Computed values

[r²SCAN] ZrTiBi in I4/mmm: calculated band gap = 0.0 eV
[a learned potential, on a structure that the potential relaxed and DFT didn't] monoclinic NaCoGe2O6 in Pm: volume by a learned potential, on a structure that it relaxed and DFT didn't = 9.73 Å³ per atom, formation energy by a learned potential, on a structure that it relaxed and DFT didn't = -1.772 eV per atom, energy above rivals by a learned potential, on a structure that it relaxed and DFT didn't = 101 meV per atom